DFT results

compound & space group & system & method & remark & ⟨vF⟩ [×10⁵ m/s] \\
\hline
TaSiAs & P4/nmm, tetragonal & geometry optimized at the r²SCAN level & LAK & - & 4.92 \\
BaZn5 & Cmcm, orthorhombic & structure relaxed with r2SCAN, axes chosen so that a > b > c & LAK & - & 5.97 \\
Re2N & P63/mmc & r2SCAN structure & r2SCAN+SOC & - & 6.18 \\
Mg4Ir7As6 & Im-3m & r2SCAN structure & r2SCAN & - & 3.93 \\
zirconium silicon telluride (ZrSiTe) & P4/nmm, tetragonal & geometry optimized at the r²SCAN level & HSE06 & without dispersion, so weakly bound layers or chains may lie too far apart & 8.17 \\
YIrSn & Pnma, orthorhombic & DFT-r2SCAN optimised structure, b0 < a0 < c0 & HSE06 & - & 6.52 \\
B27 titanium monosilicide & - & r²SCAN geometry, b < c < a setting & PBEsol & - & 3.68 \\
D022 TaNi3 & I4/mmm & r2SCAN structure & LAK & - & 5.15 \\
filled skutterudite LaFe4P12 & - & geometry optimized at the r²SCAN level & r2SCAN+SOC & - & 1.98 \\
HfRuSb & F-43m & r2SCAN structure & r2SCAN+SOC & - & 3.57 \\
C15 YIr2 & Fd-3m, cubic & geometry optimized at the r²SCAN level & r2SCAN & - & 3.32 \\
GaTa4Se8 & F-43m, cubic & geometry optimized at the r²SCAN level & LAK & - & 1.60 \\